Computed values

Within HSE06+D3(BJ), an atomically thin sheet of monoclinic Mo₃S₂Se₃Te (Cm) (2-layer) (remark: doubtful) is found to have an E_vac − E_CBM of 3.48 eV. a (100)-oriented orthorhombic ordered Cs₀.₂Rb₀.₈I surface (Immm) (film thickness 7.8 Å) was studied in GGA-PBEsol, where its E_vac − E_CBM equals 1.82 eV. An atomically thin sheet of monoclinic CdISb (P2₁/m) (2-layer) was studied in rVV10, where its E_vac − E_CBM equals 5.08 eV. Within rVV10, a sheet of Sn2S3Se (P-1) (1 layer) is found to have an E_vac − E_CBM of 5.54 eV. Within r2SCAN+D3(BJ), a sheet of ZrS2IBr (P-1) (2 layers) is found to have an E_vac − E_CBM of 4.57 eV. A (100) thin film of AlBiO₃ (thickness: approx. 8 Å, indexing: ordered cell, substitution: Sc for outermost Bi) was studied in HSE06, where its E_vac − E_CBM equals 2.80 eV. Within HSE06, a (010)-oriented monoclinic CuGeP₃Si surface (Cm) (film thickness 7.5 Å) is found to have an E_vac − E_CBM of 5.02 eV. Within HSE06, a (010)-oriented monoclinic Cu₂GeHgSSe₃ surface (Cm) (film thickness 12.1 Å) is found to have an E_vac − E_CBM of 4.77 eV. Within HSE06@PBE, a (010)-oriented orthorhombic CKNS surface (Pbcm) (film thickness 13.1 Å) is found to have an E_vac − E_CBM of 1.35 eV. An atomically thin sheet of rhombohedral Bi₂S₂Te (R3m) (2-layer) was studied in rev-vdW-DF2 (remark: doubtful), where its E_vac − E_CBM equals 6.12 eV. a (110)-oriented tetragonal ordered Mg₀.₅Zn₀.₅S surface (I4̄2d) (film thickness 9.8 Å) was studied in r2SCAN+D4, where its E_vac − E_CBM equals 2.97 eV. Within PBE0@PBE, an atomically thin sheet of hexagonal ordered AgBr₀.₅I₀.₅ (P6₃mc) (3-layer) (remark: doubtful) is found to have an E_vac − E_CBM of 4.49 eV. a (110)-oriented tetragonal ordered PbSe₀.₅Te₀.₅ surface (P4/nmm) (film thickness 9.4 Å) was studied in r²SCAN, where its E_vac − E_CBM equals 3.64 eV. The (100) surface of CsK2OsO4 (I-4m2) (12.8 Å film) was studied in r²SCAN, where its E_vac − E_CBM equals 3.00 eV. An atomically thin sheet of triclinic F₄GeMg (P1) (1 monolayer) was studied in HLE16, where its E_vac − E_CBM equals 2.12 eV. An atomically thin sheet of rhombohedral I₆Li₂Se (R3̄) (1 monolayer) was studied in HISS+SOC, where its E_vac − E_CBM equals 4.46 eV. Within r2SCAN+rVV10, a (010)-oriented monoclinic K₂PbSe₄Sn₂ surface (C2/m) (film thickness 8.3 Å) is found to have an E_vac − E_CBM of 2.49 eV. Within r2SCAN+D3(BJ)-ATM, a (101)-oriented anatase titanium dioxide surface (film thickness 14.0 Å) is found to have an E_vac − E_CBM of 4.98 eV. Experiment gives TiO2 (anatase, I41/amd) an electron affinity of 3.9 eV. Within r²SCAN, a (001)-oriented tetragonal CdPb₄S₅ surface (I4/m) (film thickness 8.8 Å) is found to have an E_vac − E_CBM of 3.25 eV. a (010)-oriented monoclinic Bi₂Cl₂MgMnS₄ surface (C2/m) (film thickness 3.8 Å) was studied in HSE06 (remark: not the ground state), where its E_vac − E_CBM equals 3.64 eV. An atomically thin sheet of 3R-CCl₂Lu₂ (2-layer) was studied in PBEsol+D3(BJ), where its E_vac − E_CBM equals 4.92 eV. Within r²SCAN, a (112̄0)-oriented rhombohedral AlCOY surface (R3̄m) (film thickness 8.6 Å) is found to have an E_vac − E_CBM of 2.29 eV. Within HISS+SOC, a (100)-oriented orthorhombic BiO₅RbSr₂ surface (Immm) (film thickness 8.5 Å) is found to have an E_vac − E_CBM of 2.21 eV. a (112̄0)-oriented trigonal Al₂AsGa₂P₃ surface (P3m1) (film thickness 3.9 Å) was studied in GGA-PBEsol, where its E_vac − E_CBM equals 3.87 eV. a (112̄0)-oriented trigonal CdCl₆IrRb surface (P312) (film thickness 9.8 Å) was studied in LDA, where its E_vac − E_CBM equals 5.50 eV. Within HISS, a (100)-oriented tetragonal Br₂Cl₄Cs₂Te surface (I4/mmm) (film thickness 7.5 Å) is found to have an E_vac − E_CBM of 3.38 eV. Within HISS+SOC, a (010) film of Tl2Se5 (about 12 Å thick, with Te for the outermost Se) is found to have an E_vac − E_CBM of 4.05 eV. a (100)-oriented tetragonal CdHg₂Se₅Zn₂ surface (I4̄m2) (film thickness 8.3 Å) was studied in r2SCAN+D4, where its E_vac − E_CBM equals 4.37 eV. Within r²SCAN, a (100)-oriented orthorhombic Ga₂In₃PSb₄ surface (Imm2) (film thickness 4.4 Å) is found to have an E_vac − E_CBM of 3.88 eV. a (101)-oriented tetragonal EuFSbZn surface (P4/nmm) (film thickness 7.7 Å) was studied in HSE06, where its E_vac − E_CBM equals 3.08 eV. Within HSE06, a (100)-oriented Ruddlesden-Popper strontium orthotitanate surface (film thickness 7.7 Å) is found to have an E_vac − E_CBM of 1.06 eV. Within HSE06, a (100)-oriented tetragonal As₄BeCdSn₂ surface (I4̄) (film thickness 8.7 Å) is found to have an E_vac − E_CBM of 3.86 eV.